{"formula": "HfCu2S3", "sg": "P21/m, monoclinic", "xc": "DFT (r2SCAN)", "electronic dielectric constant": 8.85, "phonon contribution to the static permittivity": 7.97, "optical index n": 2.98, "birefringence δ": 0.206, "normal-incidence reflectivity from ε∞": 0.247, "electronic polarisability [Å³ per formula unit]": 19.7}
{"formula": "ZrSe2", "sg": "P63mc, hexagonal", "case": "valence-band holes", "xc": "HSE06+SOC", "(PF/τ)_max (300 K) [×10¹⁰ W/(m K² s)]": 7.3, "(PF/τ)_max (600 K) [×10¹⁰ W/(m K² s)]": 21, "(PF/τ)_max (900 K) [×10¹⁰ W/(m K² s)]": 34}
{"formula": "Sr2Mn(BO3)2", "sg": "R-3m", "xc": "r2SCAN+U", "remark": "has imaginary modes; without LO-TO splitting", "highest optical phonon frequency at Γ [cm⁻¹]": 1253}
{"formula": "MoWSe4", "sg": "P-6m2, hexagonal", "xc": "HSE06+SOC", "intrinsic carrier density at 600 K [cm^-3]": 3.6e+14, "intrinsic carrier density at 900 K [cm^-3]": 5.2e+16}
{"formula": "LaRu2Al2B", "sg": "P4/mmm", "xc": "DFT (r2SCAN)", "mean linear CTE at 300 K [×10⁻⁶ K⁻¹]": 7.3, "average linear CTE (300–1000 K) [×10⁻⁶ K⁻¹]": 8.1, "αL (full QHA, 300 K) [×10⁻⁶ K⁻¹]": 7.5, "electronic thermal expansion coefficient αel [×10⁻⁶ K⁻¹]": 0.1, "mean Gruneisen coefficient γ(300 K)": 1.35, "rate of pressure rise with temperature at constant volume at 300 K [MPa/K]": 2.9}
{"formula": "CeMg2Si2-type Pd2BaAs2", "xc": "r2SCAN+SOC", "remark": "The undoped crystal's own electrons and holes change the coefficient by 10 μV/K or more up to 10²¹ per cm³ at 300 K, up to 10²¹ at 600 K and up to 10²¹ at 900 K, and the second set's often at heavier doping and lower temperature too. Those values, of which some even have their sign reversed, hang on the overlap, and on giving electrons and holes the same relaxation time. r2SCAN can close a real gap", "relaxation-time-normalized electrical conductivity of the undoped crystal at 300 K [×10¹⁸ per Ω m s]": 360, "relaxation-time-normalized electrical conductivity of the undoped crystal at 600 K [×10¹⁸ per Ω m s]": 360, "relaxation-time-normalized electrical conductivity of the undoped crystal at 900 K [×10¹⁸ per Ω m s]": 360}
{"formula": "Mn3SiS2F6", "sg": "C2, monoclinic", "xc": "r2SCAN+U and HSE06", "maximum longitudinal piezoelectric coefficient e33* [C m⁻²]": 0.45, "longitudinal piezoelectric d constant maximised over direction [pC/N]": 8.2, "maximum piezoelectric strain constant in shear [pC/N]": 16.7, "hydrostatic charge coefficient dh (absolute value) [pC/N]": 1.8, "max. longitudinal piezo voltage constant g [mV m/N]": 93.7, "largest squared electromechanical coupling coefficient for thickness vibration [%]": 2.6}
{"formula": "Mo2CuBiO8", "sg": "P1, triclinic", "xc": "HSE06+SOC", "S (undoped, highest-σ direction, 900 K) [uV/K]": -476, "Seebeck coefficient S of the undoped material at 900 K along the axis of second-highest conductivity [uV/K]": -823, "intrinsic Seebeck coefficient along the least conductive principal axis at 900 K [uV/K]": -87}